Simulation summary

## rhombohedral Cu₃Ag₂Pd₆ in R-3m
EAM (force field) results
compression modulus: 156 GPa

## orthorhombic ZnBeS₂ in Pna2₁, Zn-site Sb, 1 out of 8
DFT-HSE06 results
calculated widest band gap in the vicinity of the Fermi level: 1.238 eV
calculated gap between the highest occupied and lowest unoccupied levels: 1.238 eV
total spin moment per cell: 1 μ_B
maximum site-projected spin moment: 0.336 μ_B

## tetragonal HgCdMgTe₃ in P-4m2, Cd-site Mn, 1 out of 4
r²SCAN0 results
calculated widest band gap in the vicinity of the Fermi level: 2.138 eV
calculated gap between the highest occupied and lowest unoccupied levels: 2.138 eV
total spin moment per cell: 5 μ_B
maximum site-projected spin moment: 4.542 μ_B

## trigonal Pd₆S in P-31c, neutral Pd-on-S antisite, calculated in a cell of 42 atoms
r²SCAN-L results
near-Fermi-level density of states (DOS, window half-width ≈ 0.4 eV): 0.791 states/eV per atom